DFT results

a single Ru adatom on fcc Co(100); RPBE; closest Co separation at the diffusion saddle point (lowest-barrier hop): 2.29 angstrom; vertical distance above the clean surface's outermost atom at the saddle of the minimum-barrier hop: 1.79 angstrom; q_Bader at the saddle point of the easiest hop: -0.11 e; unsigned Hirshfeld spin moment of the adatom in the transition state for the easiest hop: 2.23 Bohr magnetons